DFT results

- zinc-blende GaAs [F-43m], B on Ga's site next to Cu on Ga's site, charge -2, Cs symmetry, local vibrational mode: the highest of 3: r²SCAN Δω_harm (¹¹B→¹⁰B at defect B) 23.4 1/cm
- wurtzite AlN [P63mc], Os on Al's site, net spin 1 μB at charge +2 and 0 μB at charge +1: HISS generalised configuration coordinate offset ΔQ between the +2 and +1 charge states 1.52 amu^½ Å, largest atom displacement on changing charge state, +2/+1 0.09 angstrom